Crystal  Space group  Functional  Result
PdPt6Ge  No. 69  r²SCAN  mean net atomic charge of Pd from Bader analysis 0.08 e; mean net atomic charge of Pt from Bader analysis -0.14 e; mean net atomic charge of Ge from Bader analysis 0.75 e
TaFe4Al3  No. 123  r²SCAN  mean net atomic charge of Ta from Bader analysis 0.92 e; mean net atomic charge of Fe from Bader analysis -1.34 e; mean net atomic charge of Al from Bader analysis 1.48 e
Ca3RhGe3  No. 63  r²SCAN  mean net atomic charge of Ca from Bader analysis 1.35 e; mean net atomic charge of Rh from Bader analysis -0.96 e; mean net atomic charge of Ge from Bader analysis -1.03 e
Y2CoPtAl4  No. 38  r²SCAN  mean net atomic charge of Y from Bader analysis 1.64 e; mean net atomic charge of Co from Bader analysis -3.32 e; mean net atomic charge of Pt from Bader analysis -3.97 e; mean net atomic charge of Al from Bader analysis 1.00 e
Zr3Ti2Co3  No. 63  r²SCAN  mean net atomic charge of Zr from Bader analysis 1.15 e; mean net atomic charge of Ti from Bader analysis 1.00 e; mean net atomic charge of Co from Bader analysis -1.81 e
Ba2Pd4Ga3Sn  P-4m2  r²SCAN  mean net atomic charge of Ba from Bader analysis 1.27 e; mean net atomic charge of Pd from Bader analysis -0.82 e; mean net atomic charge of Ga from Bader analysis 0.19 e; mean net atomic charge of Sn from Bader analysis 0.19 e
KZnAsSe3  No. 11  r2SCAN+rVV10  mean net atomic charge of K from Bader analysis 0.82 e; mean net atomic charge of Zn from Bader analysis 0.77 e; mean net atomic charge of As from Bader analysis 0.68 e; mean net atomic charge of Se from Bader analysis -0.76 e
Sc2Rh5AuB2  No. 127  r²SCAN  mean net atomic charge of Sc from Bader analysis 1.67 e; mean net atomic charge of Rh from Bader analysis -0.53 e; mean net atomic charge of Au from Bader analysis -0.51 e; mean net atomic charge of B from Bader analysis -0.09 e
CaCuMg6O8  No. 123  r2SCAN+U  mean net atomic charge of Ca from Bader analysis 1.48 e; mean net atomic charge of Cu from Bader analysis 1.10 e; mean net atomic charge of Mg from Bader analysis 1.75 e; mean net atomic charge of O from Bader analysis -1.63 e
PtTeBr2  No. 2  r2SCAN+rVV10  mean net atomic charge of Pt from Bader analysis -0.14 e; mean net atomic charge of Te from Bader analysis 0.81 e; mean net atomic charge of Br from Bader analysis -0.34 e
LaZn2Al5  Immm  r²SCAN  mean net atomic charge of La from Bader analysis 1.35 e; mean net atomic charge of Zn from Bader analysis -1.69 e; mean net atomic charge of Al from Bader analysis 0.41 e
La2Pd4AsP3  No. 115  r²SCAN  mean net atomic charge of La from Bader analysis 1.65 e; mean net atomic charge of Pd from Bader analysis -0.35 e; mean net atomic charge of As from Bader analysis -0.25 e; mean net atomic charge of P from Bader analysis -0.55 e